Calculated properties

[r²SCAN] P₂PtZn₃ in P4̄m2, No. 115: net moment = 0.00 μB per atom
[r²SCAN] Au₃NbTe₄ in P6₃/mmc, No. 194: net moment = 0.00 μB per atom
[r²SCAN] FO₂RbSe in Cm, No. 8: net moment = 0.00 μB per atom
[r²SCAN+rVV10] anti-CdCl2-type Cs2O in R-3m: net moment = 0.00 μB per atom
[r²SCAN] FNdPtSi in P4/nmm, No. 129 (remark: 4f moments left out): net moment = 0.00 μB per atom
[PBE] In₂Th in P6/mmm, No. 191: net moment = 0.00 μB per atom
[r²SCAN] InNbO₃ in Fd3̄m, No. 227: net moment = 0.00 μB per atom
[HSE06] BLiO₃Zn in C2/c, No. 15: net moment = 0.00 μB per atom
[vdW-DF3-opt2] H₂KN in P2₁/m, No. 11: net moment = 0.00 μB per atom
[HSE06+D3] NaO₂Sb in P2₁/m, No. 11: net moment = 0.00 μB per atom
[r²SCAN] Li5VB4 in R-3m: net moment = 0.00 μB per atom
[r²SCAN] Mn₂NaSbSe in P4mm, No. 99: net moment = 0.00 μB per atom
[r²SCAN+rVV10] BaPt in Cmcm, No. 63: net moment = 0.00 μB per atom
[rev-vdW-DF2] Bi2TeI in R-3m: net moment = 0.00 μB per atom
[r²SCAN] Ag2ZnI4 in Pmn21: net moment = 0.00 μB per atom
[r²SCAN+rVV10] SbTe in Fm-3m: net moment = 0.00 μB per atom
[r²SCAN] Ni6GaTe2 in I4mm: net moment = 0.00 μB per atom
[r²SCAN] Ba₃O₄ in I4/mmm, No. 139: net moment = 0.00 μB per atom
[r²SCAN] Li2Al5H in I4mm: net moment = 0.00 μB per atom
[r²SCAN] Al₂Au₂Ba in I4/mmm, No. 139: net moment = 0.00 μB per atom
[HSE06] F₁₂Hg₃Ta₂ in C2/m, No. 12: net moment = 0.00 μB per atom
[PBEsol] AlPtSi in F4̄3m, No. 216: net moment = 0.00 μB per atom
[r²SCAN] AgNbO₃ in Pmc2₁, No. 26: net moment = 0.00 μB per atom
[vdW-DF3-opt2] Br₄PSZr₄ in Pm, No. 6: net moment = 0.00 μB per atom